Calculated properties

Compound & Case & Functional & Remark & Result \\
\hline
InGaZnO$_4$ (amorphous, quench rate = 270 K/ps) & Ga atom (bonded to 4 O at 1.82 to 1.90 Å), quenched sample no. 8, free of defects & HSE06 on r2SCAN geometries & such values missed their lab check; a learned potential made the glass & quadrupole coupling C_Q of ⁷¹Ga -18.2 MHz \\
amorphous InGaZnO_x (In/Ga/Zn molar ratio 1/3/2) & Ga atom (bonded to 4 O; 3.13 Å from the defect) at interstitial H (charge -1; as a hydroxyl; nearest metals Ga at 2.4 Å, Zn at 2.6 Å, In at 3.0 Å, Ga at 3.1 Å and Zn at 3.3 Å) & HSE06 on r2SCAN geometries & such values missed their lab check; a learned potential made the glass; metals trap two of the electrons, and in HSE06 such forms are almost never as stable as charge +1; includes a lasting rearrangement of the glass & quadrupole coupling C_Q of ⁷¹Ga 9.9 MHz \\
amorphous InGaZnO_x (In/Ga/Zn molar ratio 2/2/1) & Ga atom (bonded to 4 O; 2.37 Å from the defect) at interstitial H (charge -1; as a hydroxyl; nearest metals Ga at 2.4 Å, In at 2.6 Å, In at 2.6 Å, In at 2.6 Å and In at 2.9 Å) & r2SCAN & such values missed their lab check; a learned potential made the glass; it may ionize in a larger cell; metals trap two of the electrons, and in HSE06 such forms are almost never as stable as charge +1 & quadrupole coupling C_Q of ⁷¹Ga -7.9 MHz; field-gradient asymmetry η 0.04 \\
Ga$_2$O$_3$ (amorphous) & Ga atom (bonded to 4 O at 1.85 to 1.91 Å), quenched sample no. 3, free of defects & HSE06 on r2SCAN geometries & such values missed their lab check; a learned potential made the glass & quadrupole coupling C_Q of ⁷¹Ga 33.4 MHz \\
amorphous InGaZnO_x (In/Ga/Zn molar ratio 2/1/1) & Ga atom (bonded to 4 O; 3.08 Å from the defect) at interstitial H (charge +1; as a hydroxyl; nearest metals In at 2.6 Å, In at 2.8 Å, In at 2.8 Å, In at 3.0 Å and Ga at 3.1 Å) & r2SCAN & such values missed their lab check; a learned potential made the glass & quadrupole coupling C_Q of ⁷¹Ga 20.4 MHz; field-gradient asymmetry η 0.74 \\
amorphous InGaZnO_x (In/Ga/Zn molar ratio 1/1/2) & Ga atom (bonded to 4 O; 3.80 Å from the defect) at an O vacancy holding two H (charge +2; as one H on metal and a hydroxyl; the missing O was bonded to 1 In and 3 Zn; nearest metals Zn at 2.0 Å, Zn at 2.0 Å, In at 2.1 Å, Zn at 2.4 Å and Zn at 3.6 Å) & LAK on r2SCAN geometries & such values missed their lab check; a learned potential made the glass & quadrupole coupling C_Q of ⁷¹Ga -14.5 MHz \\
amorphous gallium zinc oxide with an atomic Ga:Zn ratio of 1:1 & Ga atom (bonded to 3 O; to 4 O without the defect; 1.84 Å from the defect) at an O vacancy (charge 0; the missing O was bonded to 2 Ga and 2 Zn; nearest metals Zn at 1.7 Å, Ga at 1.8 Å, Ga at 1.8 Å, Zn at 2.6 Å and Zn at 3.1 Å) & r2SCAN & such values missed their lab check; a learned potential made the glass & quadrupole coupling C_Q of ⁷¹Ga 29.6 MHz; field-gradient asymmetry η 0.75 \\
amorphous InGaZnO_x (In/Ga/Zn molar ratio 3/1/2) & Ga atom (bonded to 4 O at 1.84 to 1.87 Å), quenched sample no. 6, free of defects & LAK on r2SCAN geometries & such values missed their lab check; a learned potential made the glass & quadrupole coupling C_Q of ⁷¹Ga 8.7 MHz \\
amorphous InGaZnO_x (In/Ga/Zn molar ratio 1/2/1) & Ga atom (bonded to 5 O; 3.56 Å from the defect) at interstitial H (charge -1; as H on metal; nearest metals Zn at 1.8 Å, In at 1.9 Å, Zn at 2.8 Å, Ga at 3.0 Å and Zn at 3.2 Å) & LAK on r2SCAN geometries & such values missed their lab check; a learned potential made the glass; usually not the lowest form at this charge; includes a lasting rearrangement of the glass & quadrupole coupling C_Q of ⁷¹Ga 13.7 MHz \\
amorphous InGaZnO_x (In/Ga/Zn molar ratio 1/3/6) & Ga atom (bonded to 4 O; 2.34 Å from the defect) at interstitial H (charge -1; as H on metal; nearest metals Zn at 1.6 Å, Zn at 1.7 Å, Ga at 2.3 Å, Zn at 2.8 Å and In at 3.1 Å) & LAK on r2SCAN geometries & such values missed their lab check; a learned potential made the glass; usually not the lowest form at this charge & quadrupole coupling C_Q of ⁷¹Ga -14.1 MHz \\
amorphous InGaZnO_x (In/Ga/Zn molar ratio 2/3/1) & Ga atom (bonded to 4 O at 1.79 to 1.98 Å), quenched sample no. 1, free of defects & r2SCAN & such values missed their lab check; a learned potential made the glass & quadrupole coupling C_Q of ⁷¹Ga -31.0 MHz; field-gradient asymmetry η 0.43 \\
amorphous In-Ga-Zn oxide (In:Ga:Zn = 4:2:3) & Ga atom (bonded to 4 O; 2.46 Å from the defect) at an O vacancy (charge +2; the missing O was bonded to 1 In, 1 Ga and 1 Zn; nearest metals Zn at 2.0 Å, Ga at 2.5 Å, In at 2.5 Å, Zn at 3.2 Å and Ga at 3.6 Å) & LAK on r2SCAN geometries & such values missed their lab check; a learned potential made the glass & quadrupole coupling C_Q of ⁷¹Ga 19.1 MHz \\
amorphous InGaZnO_x (In/Ga/Zn molar ratio 5/1/6) & Ga atom (bonded to 4 O; 3.98 Å from the defect) at interstitial H (charge -1; as a hydroxyl; nearest metals Zn at 2.4 Å, In at 2.6 Å, In at 2.8 Å, In at 2.9 Å and In at 3.1 Å) & HSE06 on r2SCAN geometries & such values missed their lab check; a learned potential made the glass; metals trap two of the electrons, and in HSE06 such forms are almost never as stable as charge +1; includes a lasting rearrangement of the glass & quadrupole coupling C_Q of ⁷¹Ga -14.5 MHz \\
amorphous InGaZnO_x (In/Ga/Zn molar ratio 3/1/1) & Ga atom (bonded to 4 O; 3.13 Å from the defect) at interstitial H (charge +1; as a hydroxyl; nearest metals Zn at 2.4 Å, Zn at 2.4 Å, In at 2.6 Å, Zn at 2.8 Å and Zn at 2.9 Å) & r2SCAN & such values missed their lab check; a learned potential made the glass & quadrupole coupling C_Q of ⁷¹Ga 15.4 MHz; field-gradient asymmetry η 0.32 \\
amorphous gallium zinc oxide with an atomic Ga:Zn ratio of 5:1 & Ga atom (bonded to 5 O at 1.86 to 1.97 Å), quenched sample no. 2, free of defects & r2SCAN & such values missed their lab check; a learned potential made the glass & quadrupole coupling C_Q of ⁷¹Ga -11.2 MHz; field-gradient asymmetry η 0.39 \\
amorphous gallium zinc oxide with an atomic Ga:Zn ratio of 2:1 & Ga atom (bonded to 4 O; 2.76 Å from the defect) at an O vacancy (charge +2; the missing O was bonded to 3 Ga; nearest metals Ga at 2.2 Å, Ga at 2.2 Å, Ga at 2.8 Å, Ga at 3.3 Å and Zn at 3.4 Å) & LAK on r2SCAN geometries & such values missed their lab check; a learned potential made the glass; includes a lasting rearrangement of the glass & quadrupole coupling C_Q of ⁷¹Ga 37.6 MHz \\